Au1 Te2 Y1 [Amm2]
functional: r²SCAN+rVV10
reflectivity at 450 nm: 35 %
reflectivity at 550 nm: 44 %
reflectivity at 633 nm: 48 %
reflectivity at 650 nm: 48 %

Al3 Cu1 Rh2 [P4/mmm]
functional: DFT (r2SCAN)
reflectivity at 450 nm: 45 %
reflectivity at 550 nm: 59 %
reflectivity at 633 nm: 66 %
reflectivity at 650 nm: 67 %

LaAgZn2 [Cmcm]
functional: DFT (r2SCAN)
reflectivity at 450 nm: 54 %
reflectivity at 550 nm: 63 %
reflectivity at 633 nm: 63 %
reflectivity at 650 nm: 62 %

Au1 Ca1 Ga1 [Pnma]
functional: DFT (r2SCAN)
reflectivity at 450 nm: 58 %
reflectivity at 550 nm: 54 %
reflectivity at 633 nm: 50 %
reflectivity at 650 nm: 51 %

Pd3 Sb2 Sr2 [C2/m]
functional: DFT (r2SCAN)
reflectivity at 450 nm: 40 %
reflectivity at 550 nm: 43 %
reflectivity at 633 nm: 45 %
reflectivity at 650 nm: 46 %

Au1 Se3 Te4 Y8 [R-3m]
functional: r²SCAN+rVV10
reflectivity at 450 nm: 23 %
reflectivity at 550 nm: 30 %
reflectivity at 633 nm: 37 %
reflectivity at 650 nm: 38 %

Ge2 Sn2 Y5 [Cmce]
functional: DFT (r2SCAN)
reflectivity at 450 nm: 38 %
reflectivity at 550 nm: 42 %
reflectivity at 633 nm: 45 %
reflectivity at 650 nm: 45 %

Ga1 Pd4 Sc2 Sn1 [R-3m]
functional: DFT (r2SCAN)
reflectivity at 450 nm: 35 %
reflectivity at 550 nm: 35 %
reflectivity at 633 nm: 57 %
reflectivity at 650 nm: 61 %

Bi2 Ge2 Mg5 [Cmce]
functional: DFT (r2SCAN)
reflectivity at 450 nm: 58 %
reflectivity at 550 nm: 58 %
reflectivity at 633 nm: 56 %
reflectivity at 650 nm: 56 %

Ga1 Mg2 Y1 [P4/mmm]
functional: DFT (r2SCAN)
reflectivity at 450 nm: 59 %
reflectivity at 550 nm: 61 %
reflectivity at 633 nm: 56 %
reflectivity at 650 nm: 56 %

Ca1 Cu4 P2 [P42/mnm]
functional: DFT (r2SCAN)
reflectivity at 450 nm: 45 %
reflectivity at 550 nm: 48 %
reflectivity at 633 nm: 45 %
reflectivity at 650 nm: 45 %

Pt1 Rh6 W1 [C2/m]
functional: DFT (r2SCAN)
reflectivity at 450 nm: 70 %
reflectivity at 550 nm: 73 %
reflectivity at 633 nm: 75 %
reflectivity at 650 nm: 75 %

Al1 Pt1 Rh1 [I4mm]
functional: DFT (r2SCAN)
reflectivity at 450 nm: 52 %
reflectivity at 550 nm: 56 %
reflectivity at 633 nm: 57 %
reflectivity at 650 nm: 58 %

Pt1 Sn1 Zn1 [F-43m]
functional: DFT (r2SCAN)
reflectivity at 450 nm: 30 %
reflectivity at 550 nm: 73 %
reflectivity at 633 nm: 86 %
reflectivity at 650 nm: 87 %

C2 Ru1 U2 [I4/mmm]
functional: DFT (r2SCAN)
reflectivity at 450 nm: 53 %
reflectivity at 550 nm: 53 %
reflectivity at 633 nm: 54 %
reflectivity at 650 nm: 56 %

Au1 In5 [C2/m]
functional: DFT (r2SCAN)
reflectivity at 450 nm: 84 %
reflectivity at 550 nm: 85 %
reflectivity at 633 nm: 84 %
reflectivity at 650 nm: 84 %

As2 Ca1 Pd4 [Cmmm]
functional: DFT (r2SCAN)
reflectivity at 450 nm: 44 %
reflectivity at 550 nm: 49 %
reflectivity at 633 nm: 54 %
reflectivity at 650 nm: 54 %

Bi2 Ni1 [C2/m]
functional: DFT (r2SCAN)
reflectivity at 450 nm: 57 %
reflectivity at 550 nm: 58 %
reflectivity at 633 nm: 59 %
reflectivity at 650 nm: 60 %

Ba2AgTe4 [P-4m2]
functional: r²SCAN+rVV10
reflectivity at 450 nm: 18 %
reflectivity at 550 nm: 12 %
reflectivity at 633 nm: 58 %
reflectivity at 650 nm: 61 %

As3 Se1 Zr2 [P4mm]
functional: DFT (r2SCAN)
reflectivity at 450 nm: 50 %
reflectivity at 550 nm: 54 %
reflectivity at 633 nm: 50 %
reflectivity at 650 nm: 51 %

B2 Be1 Mg2 Rh5 [P4/mbm]
functional: DFT (r2SCAN)
reflectivity at 450 nm: 47 %
reflectivity at 550 nm: 47 %
reflectivity at 633 nm: 53 %
reflectivity at 650 nm: 55 %

Ba1 F1 N2 [Pmmn]
functional: DFT (r2SCAN)
reflectivity at 450 nm: 4 %
reflectivity at 550 nm: 2 %
reflectivity at 633 nm: 1 %
reflectivity at 650 nm: 1 %

YSbS [I4/mmm]
functional: DFT (r2SCAN)
reflectivity at 450 nm: 41 %
reflectivity at 550 nm: 35 %
reflectivity at 633 nm: 44 %
reflectivity at 650 nm: 48 %

Zr2WRu5B2 [P4/mbm]
functional: DFT (r2SCAN)
reflectivity at 450 nm: 56 %
reflectivity at 550 nm: 56 %
reflectivity at 633 nm: 59 %
reflectivity at 650 nm: 59 %

Ge4 Ni2 Pt1 [R-3m]
functional: DFT (r2SCAN)
reflectivity at 450 nm: 57 %
reflectivity at 550 nm: 51 %
reflectivity at 633 nm: 52 %
reflectivity at 650 nm: 53 %

Ir6 Mg5 Sn1 [Cmmm]
functional: DFT (r2SCAN)
reflectivity at 450 nm: 48 %
reflectivity at 550 nm: 51 %
reflectivity at 633 nm: 47 %
reflectivity at 650 nm: 46 %

MgPd2Al [P4/mmm]
functional: DFT (r2SCAN)
reflectivity at 450 nm: 32 %
reflectivity at 550 nm: 60 %
reflectivity at 633 nm: 77 %
reflectivity at 650 nm: 80 %

Ca1 Mg5 Sr2 [I4/mmm]
functional: DFT (r2SCAN)
reflectivity at 450 nm: 66 %
reflectivity at 550 nm: 67 %
reflectivity at 633 nm: 66 %
reflectivity at 650 nm: 67 %

Mg1 Pt5 Sc1 Si2 [P4/mmm]
functional: DFT (r2SCAN)
reflectivity at 450 nm: 53 %
reflectivity at 550 nm: 64 %
reflectivity at 633 nm: 70 %
reflectivity at 650 nm: 70 %

Hf3TiC2Se2 [P3m1]
functional: DFT (r2SCAN)
reflectivity at 450 nm: 34 %
reflectivity at 550 nm: 42 %
reflectivity at 633 nm: 51 %
reflectivity at 650 nm: 52 %

Bi3 In1 Pd1 [C2/m]
functional: r²SCAN+rVV10
reflectivity at 450 nm: 67 %
reflectivity at 550 nm: 69 %
reflectivity at 633 nm: 69 %
reflectivity at 650 nm: 69 %

Ca2 Rh2 Si1 [C2/c]
functional: DFT (r2SCAN)
reflectivity at 450 nm: 49 %
reflectivity at 550 nm: 51 %
reflectivity at 633 nm: 50 %
reflectivity at 650 nm: 49 %